formula; space group; system; functional; remark; result
Cd4S2SeTe; P-4m2; -; PET-MAD-S 1.6+D3(BJ) (machine-learned potential); -; V/N 28.0 Å^3/atom
Zr₈Fe₂InGa₅; I4/mmm, no. 139; -; r²SCAN; -; V/N 18.4 Å^3/atom
CdN3; P21/c; -; r²SCAN+D3(BJ); -; V/N 14.7 Å^3/atom
MnFeNi₆; P4/mmm, no. 123; -; MACE-MPA-0 (machine-learned potential); -; V/N 11.3 Å^3/atom
C₆HCl₂N₃O₆; C2, no. 5; -; rVV10; doubtful; orientationally averaged effective hole mass (harmonic average) 5.970 m₀
ZrMo₆P₄; P6̄m2, no. 187; -; SevenNet-0 (machine-learned potential); -; "G_VRH 41.51 GPa; Young's modulus E in the Hill approximation 117.3 GPa; elastic stiffness c11 313.8 GPa; elastic stiffness c12 246.8 GPa; elastic stiffness c13 182.9 GPa; elastic stiffness c33 231.3 GPa"
Pt₅NiGe₃; Amm2, no. 38; at 9 GPa; r²SCAN; -; density of states N(E) averaged over approximately E_F ± 0.2 eV 0.246 states/eV per atom
germanium(II) bromide; P3̄m1, no. 164; -; LDA; -; "elastic stiffness c33 26.88 GPa; elastic stiffness c44 8.18 GPa; ν_H 0.280"
SnAs₄Se₇; P3̄m1, no. 164; +1.2% strain applied along the [112̄0] axis; HSE06; -; computed energy gap 0.44 eV
La₃Pd₄Ga₄; Immm, no. 71; -; PET-OMAD-S (machine-learned potential); doubtful: it relaxed to a cell whose proportions differ from the given one's by over 8%; lowest zone-center optical phonon frequency (negative if imaginary) 37.09 1/cm
La₂In₂Ge₂O; I4/mmm, no. 139; -; PBEsol; -; V/N 23.0 Å^3/atom
Ag2HgSnSe4; Pmn21; -1% uniaxial strain along [001]; r²SCAN; -; "strain energy E_s 0.501 meV atom⁻¹; tension-positive uniaxial stress -0.550 GPa"